DFT results

crystal  theory  segregation energy normalized by the number of defects [eV]  excess volume per unit area [Å]
Σ5 twist (100) grain boundary in Cu with its roomy atom taken out and S for its tight atom, in a 4-fold cell  PET-MAD (a learned potential)  0.119  0.478